First-principles data

| Compound | Space group | System | Method | Absolute value of the Seebeck coefficient S at p = 10¹⁸ cm⁻³ (p-type, same model) [uV/K] | Hole density-of-states effective mass (HSE06 bands) [m0] |
|---|---|---|---|---|---|
| rhombohedral germanium monotelluride | - | carriers: holes | PBEsol, with HSE06's band energies | 440 | 0.88 |
| Be₂AsN₃ | Imm2 | carriers: holes | PBEsol, with HSE06's band energies | 590 | 2.91 |